Compound; Symmetry; Theory; ΔEf [eV/atom]
C7H12N2Cl2; Cmcm; HSE06+D3; -0.19